First-principles data

hydroxylated monoclinic HfO2(-111), with 2.3 terminal OH and 2.3 bridging OH per nm², F atom (in F5Mo; bonded to Mo, and to Hf of the surface; one of 3 alike) of the adsorbed product of the step O-H* + MoF6 → O-MoF5* + HF, coverage 0.76 per nm² by r2SCAN ΔSCF on r2SCAN+rVV10 geometries (remark: not checked against measurements; the product may have lower forms) → chemical shift ΔEb of the fluorine 1s binding energy relative to fluorine bonded to molybdenum in MoF6 vapour -3.19 eV, F 1s initial-state shift vs. Mo-bound F in MoF6(g) -2.27 eV, screening term in ΔEB(F 1s) relative to Mo-bound F in MoF6(g) -0.92 eV
α-Al2O3 (0001) (hydroxylated, bridging OH: 15.3 nm⁻²), F atom (in HF, which has no bond to the surface; bonded to H; accepting 2 H bonds from O, donating an H bond to O) of reacted F2 (split into F (on O) and HF (with H from the slab, with no bond to the surface)), 0.73 nm⁻² coverage by HSE06 ΔSCF on r2SCAN+rVV10 geometries (remark: not checked against measurements; other products may be lower) → F 1s binding energy shift relative to F bonded to F in gas-phase F2 -7.08 eV